Simulation summary

4H-SiC/amorphous Nb0.6Y0.4O1.8N0.2 interface / dielectric-dependent PBE0 (remark: a learned potential made the glass) / theoretical band-gap energy of the gate insulator: 4.615 eV
1L-WSe2/amorphous Si0.7Hf0.3O2 interface / dielectric-dependent PBE0 (remark: a learned potential made the glass; this method failed its lab check) / theoretical band-gap energy of the gate insulator: 8.446 eV
amorphous Al0.7Ga0.3O1.5 on Si / dielectric-dependent PBE0 (remark: a learned potential made the glass; this method failed its lab check) / theoretical band-gap energy of the gate insulator: 6.209 eV
GaN/amorphous MgO0.86N0.1 interface / dielectric-dependent PBE0 (remark: a learned potential made the glass) / theoretical band-gap energy of the gate insulator: 4.184 eV
GaN/amorphous Sn0.6Al0.4O1.8 interface / dielectric-dependent PBE0 (remark: a learned potential made the glass) / theoretical band-gap energy of the gate insulator: 3.961 eV
4H-SiC/amorphous Si0.7Hf0.3O2 interface / dielectric-dependent PBE0 (remark: a learned potential made the glass) / theoretical band-gap energy of the gate insulator: 8.446 eV
amorphous Mg2Nb2O7 on 4H-SiC / dielectric-dependent PBE0 (remark: a learned potential made the glass) / theoretical band-gap energy of the gate insulator: 5.680 eV
amorphous Si0.6Zr0.4O1.22N0.52 on 4H-SiC / dielectric-dependent PBE0 (remark: a learned potential made the glass) / theoretical band-gap energy of the gate insulator: 5.307 eV
Si/amorphous Sc0.8Ti0.2O1.6 interface / dielectric-dependent PBE0 (remark: a learned potential made the glass; this method failed its lab check) / theoretical band-gap energy of the gate insulator: 5.537 eV
4H-SiC/amorphous Nd0.6Si0.4O1.7 interface / dielectric-dependent PBE0 (remark: a learned potential made the glass; 4f levels left out) / theoretical band-gap energy of the gate insulator: 6.524 eV
GaN/amorphous Al0.6Zr0.4O1.03N0.44 interface / dielectric-dependent PBE0 (remark: a learned potential made the glass) / theoretical band-gap energy of the gate insulator: 4.873 eV
GaAs/amorphous Y0.6Nb0.4O1.9 interface / dielectric-dependent PBE0 (remark: a learned potential made the glass; this method failed its lab check) / theoretical band-gap energy of the gate insulator: 5.686 eV